According to PET-MAD-S 1.6 (machine-learned potential), MgRu6As2P2 (Amm2) has a bulk modulus of 200 GPa. At the rVV10 level, alpha-tin (Fd-3m) shows a bulk modulus of 35 GPa. In experiments on Sn (Fd-3m), the bulk modulus is 42.5 GPa (semiconducting form).